S diffusion along the coincidence interface of Rh(111) with Ti-terminated TiN(111), matched at 16:13 surface cells, rotated by 13.9°, TiN strained by -0.4% and -0.4%
functional: r²SCAN
remark: this method missed its lab check; an idealized interface
migration energy of the S interstitial or interstitialcy along [-101]: 1.94 eV
migration energy of the S interstitial or interstitialcy along [1-21]: 1.94 eV